With PBEsol, we obtain for Rb_Ba (5-fold site) in intermetallic Ba₅Al₆ (P6̄m2, no. 187) (1 in every 15 substituted) an energy of substitution of 1.17 eV.